| formula | space group | case | method | remark | result | experiment |
|---|---|---|---|---|---|---|
| C15 NbCr2 | #227 | -1.6% uniaxial strain along [001] | DFT (PBEsol) | - | N(E) within ~0.2 eV of EF 1.147 states/eV per atom; E(ε) − E(0) 1.668 meV atom⁻¹; uniaxial tensile stress (negative in compression) -2.406 GPa | - |
| VAgAl2 | #123 | - | HSE06 hybrid DFT | - | calculated band gap 0.00 eV | - |
| LaPt5P | P4/mmm | - | PET-OMat-S (machine-learned potential) | - | C44 17.73 GPa; ν (Hill average) 0.398; longitudinal wave speed cL in a polycrystal 3.680 km/s; transverse acoustic velocity vT in polycrystalline form 1.516 km/s; Debye temperature (elastic) 196.5 K | - |
| L12 FePd3 | - | at 7.5 GPa | r2SCAN meta-GGA | - | calculated band gap 0.00 eV | FePd3 (Pm-3m) at ambient pressure: band gap = 0 eV (a metal, no gap) |
| LuZnPO | #166 | on the lattice of LaZnPO | r2SCAN meta-GGA | without LO-TO splitting | highest phonon wavenumber at q = 0 (without LO–TO splitting) 466 cm^-1 | - |
| CdHfN2 | #156 | - | r2SCAN+rVV10 | - | orientationally averaged effective hole mass (harmonic average) 0.389 m₀ | - |
| Mg2Sc2Ni | #139 | +2% biaxial strain in the (001) plane, other dimensions held | r2SCAN meta-GGA | without LO-TO splitting | highest phonon wavenumber at q = 0 (without LO–TO splitting) 270 cm^-1 | - |
| rhombohedral Sb | #166 | -1% biaxial strain in the (11-20) plane | HSE12 | doubtful: the k-mesh, or the interpolation on it, may be too coarse | N(E) within ~0.2 eV of EF 0.044 states/eV per atom | - |
| Cd5S2Se3 | R3m | +0.5% biaxial strain in the (0001) plane | DFT (PBEsol) | - | lowest zone-center optical phonon frequency (negative if imaginary) 25.06 cm^-1 | - |
| BaSrPtGe | #160 | - | OFR2 | - | calculated band gap 0.00 eV | - |
| Cu3Al | #194 | - | r2SCAN meta-GGA | - | cell volume per atom 12.1 Å3/atom | - |
| VTa | #65 | - | r2SCAN+D3(BJ)-ATM | - | cell volume per atom 15.7 Å3/atom | - |
| GeTiO4 | #9 | +2% biaxial strain in the (100) plane, other dimensions held | HSE12 | - | calculated band gap 6.79 eV | - |
| rock salt BaO | #225 | - | rigid-ion Morse (force field) | - | cell volume per atom 20.8 Å3/atom | - |
| CuPt-ordered InAlP2 | R3m | -1% uniaxial strain along [0001] | MACE-MPA-0 (machine-learned potential) | - | E(ε) − E(0) 0.974 meV atom⁻¹; uniaxial tensile stress (negative in compression) -1.323 GPa | - |
| VRh3 | #221 | +1.2% uniaxial strain along [001] | HISS | - | N(E) within ~0.2 eV of EF 0.357 states/eV per atom; mean Fermi speed 6.838 10⁵ m/s; E(ε) − E(0) 2.047 meV atom⁻¹; uniaxial tensile stress (negative in compression) 4.222 GPa | - |
| Co2Al5 | #12 | - | r2SCAN meta-GGA | - | λe-ph 0.282; electron MFP at 300 K 8.665 nm | - |
| LaHS2 | #11 | -2% uniaxial strain along [100] | PET-MAD-S 1.6 (machine-learned potential) | - | cell volume per atom 22.2 Å3/atom | - |
| Ta3Nb4 | #139 | -2.4% biaxial strain in the (001) plane | HSE06 hybrid DFT | - | cell volume per atom 17.6 Å3/atom | - |
| YAlTe2 | #6 | - | MS-PBEl | - | formation enthalpy -0.98 eV per atom | - |
| Ag3TaSe4 | #215 | - | TASK | - | CBM effective mass 1.52 m₀ | - |
| W6SiAs | #200 | - | PET-MAD-S 1.6 (machine-learned potential) | - | compression modulus 242 GPa | - |
| Ti4Co2Al3Ga3 | #139 | - | DFT (PBEsol) | - | N(E) within ~0.4 eV of EF 0.736 states/eV per atom; spin polarization near EF -2.07 %; Voigt–Reuss–Hill shear modulus 82.28 GPa; Young's modulus (Voigt–Reuss–Hill average) 206.4 GPa; maximum zone-centre phonon frequency ω_max of the modelled cell 341.1 cm^-1; maximum local spin moment 0.272 μ_B | - |
| Cd5S2Se2Te | R3m | - | DFT (PBEsol) | - | formation enthalpy -0.54 eV per atom | - |